Simulation summary

LiAg2PSe4 [I-4] by SOGGA -> mean electron mass 0.16 electron masses